First-principles data

According to N12, ScZrBi (P4/nmm) has a V/N of 24 Å³/atom.

At the r²SCAN level, LiCd₂GaSe₄ (I-4) shows a reciprocal of the direction-averaged inverse hole effective mass of 0.394 m_0.

At the GGA-PBEsol level, Sc5YO9 (P31m) shows a lowest optical-branch frequency at the BZ center (negative for an imaginary mode) of 76.23 cm^-1.

At the SevenNet-0 (machine-learned potential) level, Ba2MgO2I2 (I4/mmm) shows a bulk elastic modulus of 14 GPa.